Calculated properties

## 12.5 cat.% Si-doped tetragonal ZrO₂ (P42/nmc), dopants filling adjacent cation planes in turn normal to the polar-phase b axis, stress-free, Zr28Si4O64 cell
r2SCAN+rVV10 results
density: 5.880 g/cm³
effective polar phonon frequency: 283 cm-1

## amorphous SiO₂ surface carrying 4.1 × 10¹⁴ OH/cm², band of the O-H stretch of OH bonded to Si (2 modes per cell) at the reacting site before the step O-H* + SiH3(NiPr2) → O-SiH3* + HNiPr2, 1.5 nm² cell
rev-vdW-DF2 results
remark: one small patch, and a learned potential made the glass
mean length of the stretching bonds: 0.970 Å